Simulation summary

PBEsol gives atomic Zn on a single SnS2 sheet (1T polytype, isolated adatom) (remark: the same calculation in r2SCAN+rVV10 missed its lab check on barriers) a lowest-barrier direction's hop activation energy of 0.859 eV. RPBE gives a single Al adatom on Ta(110) under 3% of biaxial compression (remark: not checked against measurements) a lowest-barrier direction's hop activation energy of 0.277 eV. RPBE predicts that a lone Mg ad-atom on Pt(100) (remark: the same calculation in r2SCAN+rVV10 missed its lab check on barriers) has a lowest-barrier direction's hop activation energy of 0.732 eV and a surface exchange barrier of 0.749 eV. PBEsol gives a lone Re ad-atom on Rh(100) (remark: the same calculation in r2SCAN+rVV10 missed its lab check on barriers; the adatom is metastable, as it's lower once it enters or rearranges the surface) a lowest-barrier direction's hop activation energy of 1.629 eV and a surface exchange barrier of 0.630 eV. PBEsol gives an adsorbed Ta monomer on Cu(100) stretched biaxially by 3% (remark: not checked against measurements; the adatom is metastable, as it's lower once it enters or rearranges the surface; functionals disagree on its spin) a lowest-barrier direction's hop activation energy of 0.821 eV and a surface exchange barrier of 0.218 eV. r2SCAN+rVV10 gives a single In adatom on Al(111) (remark: this method missed its lab check on barriers) a lowest-barrier direction's hop activation energy of 0.036 eV.